Hf5TaVC3 in P3m1, under an applied pressure of 3 GPa; DFT-PBEsol; average DOS within approximately ±0.2 eV of the Fermi level 0.572 states/eV per atom; spin polarization near the Fermi level -0.54 %; maximum spin magnetic moment on a single atom 0.880 μB
fluorite-type SnO2 in Fm-3m; DFT-PBEsol; relative energy vs. the Pbcn polymorph 213.8 meV/atom
Ba2CaTaO6 in C2/m, +1% biaxial strain in the (001) plane; MS1; average DOS within approximately ±0.2 eV of the Fermi level 0.929 states/eV per atom; total energy per atom referenced to zero strain 1.362 meV/atom; average in-plane normal stress (+ tensile, − compressive) 1.608 GPa
In2WO6 in I-42m; DFT-HSE06; calculated energy band gap 3.58 eV
LiBaCoH6 in F-43m; DFT-PBEsol (remark: without LO-TO splitting); highest optical phonon frequency at Γ 1842 cm⁻¹
ordered Ba0.5Sr0.5TiSn2O6 in I4mm, +1% isotropic strain within the (001) plane; DFT-PBEsol (remark: doubtful); electron band mass 0.74 m₀
MoRu8 in I4/mmm; DFT-HSE06; average DOS within approximately ±0.2 eV of the Fermi level 0.837 states/eV per atom
YbPd2Pt in P4/mmm, +0.8% isotropic strain within the (001) plane; r2SCAN+D3(BJ)-ATM; volume per atom 16.9 Å^3/atom
K2FeRuO6 in R3m, uniaxial strain ∥ [0001]: -1%; DFT-r2SCAN; volume per atom 13.5 Å^3/atom
Ba3Sc4O9 in R-3; DFT-HSE06; calculated minimum direct energy gap 5.387 eV
Ti2WSi3C6 in P3m1; DFT-PBEsol; average DOS within approximately ±0.4 eV of the Fermi level 0.241 states/eV per atom
TiMoCo6 in P-6m2, -2% isotropic strain within the (0001) plane; EAM (force field); volume per atom 12.0 Å^3/atom
alpha-Li3N; WC; optical absorption threshold at 10 per micron 1.901 eV; R(589 nm) 28.10 %; n at 589 nm 3.032; optical constant k at λ = 589 nm 0.781; n at 193 nm 1.288; optical constant k at λ = 193 nm 0.702 [experiment: refractive index = 2.12 (at 589 nm, only one index listed)]
Ga5N2PAs2 in R3m; DFT-PBEsol; average DOS within approximately ±0.2 eV of the Fermi level 0.059 states/eV per atom
ZrCoNi in Cmcm; DFT-r2SCAN; heat of formation -0.26 eV/atom
HfTi2Cr2N5 in R3m, -3.6% isotropic strain within the (10-10) plane; TASK; average DOS within approximately ±0.2 eV of the Fermi level 0.277 states/eV per atom; spin polarization near the Fermi level -1.23 %; maximum spin magnetic moment on a single atom 2.840 μB
Y3Cu3AlIn2 in Amm2, 67% unlike-species pairs, Amm2 ordering; MACE-MPA-0 (machine-learned potential); volume per atom 20.7 Å^3/atom
MoSi2-type HfPd2; DFT-PBEsol; average DOS within approximately ±0.2 eV of the Fermi level 0.603 states/eV per atom; avg. Fermi velocity vF 4.387 10⁵ m/s
MgLu2SiO6 in R-3; optB88-vdW; electron band mass 0.41 m₀
Hf2Sn3S6Se4 in P3m1; SCAN+rVV10; volume per atom 24.0 Å^3/atom
MgFe4Ga3 in R-3m, under an applied pressure of 8 GPa; optPBE-vdW; magnetic moment 0.41 μ_B/atom
MnSiN2 in P63/mmc; SevenNet-l3i5 (machine-learned potential) (remark: not the ground state; doubtful: it relaxed to a cell whose proportions differ from the given one's by over 8%); lowest optical phonon frequency at Γ (imaginary shown as negative) 73.37 cm⁻¹
Hf4Pd7Ge6 in Im-3m, under an applied pressure of 2.5 GPa; optB88-vdW; average DOS within approximately ±0.4 eV of the Fermi level 0.643 states/eV per atom
ordered Zn0.2Hg0.8Se0.4Te0.6 in I-4m2, -0.5% isotropic strain within the (001) plane; DFT-r2SCAN; total energy per atom referenced to zero strain 0.245 meV/atom; average in-plane normal stress (+ tensile, − compressive) -0.223 GPa